DFT results

With DFT-PBEsol, we obtain for the band of the Si-O stretch of O bonded to Hf and Si (one mode per cell) at the reacting site after the step Hf-O-H* + InMe3 → Hf-O-InMe2* + CH4 (earlier: HfCl4 binds at O-H and loses Cl as HCl, then H2O replaces the grafted group's Cl with OH, releasing HCl (three times)) on (101) surface of α-cristobalite SiO₂ with 4.9 Q³ silanols/nm² (cell area 1.6 nm²) (remark: not checked against measurements; noisy force constants; the product may have lower forms; rough, from few k-points) an infrared intensity (per cell, summed over both in-plane directions) of 110 km/mol.